Computed values

Within DD-PBE0 on HSE06 geometries, Pt substituting for Al in wurtzite AlN (charge 0, spin 3/2, about C3v symmetry, nucleus: N with 4 Al at 1.88 to 1.90 Å, 4.8 Å from the atom with the most spin, mean of 9 alike) is found to have an isotropic ¹⁴N hyperfine coupling a of 0.74 MHz, an axial ¹⁴N hyperfine coupling b (A∥ = a + 2b) of 0.25 MHz, a quadrupole coupling eQVzz/h of ¹⁴N of -0.16 MHz and a net spin on the atom (in its Voronoi cell) of 0.012 electrons.
W on a Ni site at the Σ5 (210)[001] symmetric tilt grain boundary of CaF2-type NiSi2 (substituting on the most open Ni site, one solute atom per 1.30 nm²) was studied in r²SCAN (remark: not checked against measurements), where its segregation energy from a substitutional site in bulk NiSi2 (negative if bound) equals -1.72 eV.
Within PBEsol on rescaled r²SCAN geometries, Cl trapped at a vacancy of B in TiB2 (P6/mmm) (Cl next to 3 B and 6 Ti, including the vacancy's formation, Cl taken from HCl with release of H2, removed B referred to the pure element) (remark: not checked against measurements) is found to have a solution energy (without zero-point energy) of 9.08 eV and a solution energy (with zero-point energy from r2SCAN) of 9.08 eV.
Within HSE06 on r²SCAN+rVV10 geometries, GaN:Gd (33.3 cat%), layered hexagonal structure with the layers fixed flat (clamped to the wurtzite phase's (0001) plane at -3% biaxial strain, one quasi-random Ga32Gd16N48 cell) (remark: this method missed its lab check; 4f levels left out) is found to have a calculated band gap (counting any defect levels) of 1.99 eV.